First-principles data

ordered CdSe₀.₅S₀.₅ (Pmc2₁) by HLE17 → average electron effective mass 0.18 m_e
B₅PAs₂Sb₂ (Imm2) by PBEsol (remark: doubtful: the gap is so narrow that the bands may be inverted) → average electron effective mass 0.33 m_e
calcia (Pm-3m) by r2SCAN → average electron effective mass 0.61 m_e; vs measured: CaO (phase not stated): electron mass 0.5 m_e (700 K, Hall mobility)
thortveitite (Sc2Si2O7) (C2/m), at 5 GPa by HLE17 → average electron effective mass 2.85 m_e
chalcopyrite AgGaS2 (I-42d), +2.4% biaxial strain in the (100) plane by HSE06 → average electron effective mass 0.19 m_e
SrSnSe2 (Cm) by r2SCAN → average electron effective mass 0.22 m_e
La₂Zr₂SiO₉ (C2/m) by r2SCAN → average electron effective mass 1.26 m_e
pyrite-type titania by PBEsol → average electron effective mass 0.76 m_e; vs measured: TiO2 (anatase, I41/amd): electron mass 1 m_e (approximate)
KCuF₆ (R-3) by PBEsol (remark: doubtful) → average electron effective mass 6.29 m_e
NaCuSe (P63/mmc) by HSE06 → average electron effective mass 0.14 m_e
Sr10N4SeS3 (P1), -1% biaxial strain in the (010) plane by PBEsol → average electron effective mass 0.27 m_e
Cs₂Hg₂Te₃ (C2/m) by EV93 → average electron effective mass 0.47 m_e